Calculated properties

Compound & Symmetry & System & Method & Remark & Calculated bandgap [eV] \\
\hline
Pb4Bi4Se5Te5 & Pm & +0.8% biaxial strain in the (001) plane & DFT-r2SCAN & - & 0.82 \\
Zn2GaMg & Pmma & +2% uniaxial strain along [001] & DFT-HSE06 & - & 0.00 \\
MoF3 & Pm-3m & - & DFT-HSE06 & - & 2.72 \\
V4Ni3 & P6/mmm, No. 191 & - & BEEF-vdW & - & 0.00 \\
C16H11N3 & P-1, No. 2 & - & PBE0 & - & 3.30 \\
W3ZrS7Se & - & sheet & GFN1-xTB (tight binding) & doubtful: the gap is so narrow that the bands may be crossed or inverted & 0.14 \\
RbLiPtF6 & P312 & - & TASK & - & 3.47 \\
TaMo3S7Te & P3m1, No. 156 & - & DFT (LDA) & - & 0.00 \\
C10H8BrN3O2 & P21/m, No. 11 & (001) in-plane biaxial strain of -1% & DFT-r2SCAN & - & 2.52 \\
Mg2SiS4 & P-3m1, No. 164 & uniaxial strain ∥ [11-20]: -1% & PBE0 & - & 4.10 \\
C10H10At2N2Pd & C2/m, No. 12 & - & DFT-HSE06 & - & 2.35 \\
WCr2PtC & P4/mmm, No. 123 & (001) in-plane biaxial strain of +0.5% & DFT-HSE06 & - & 0.00 \\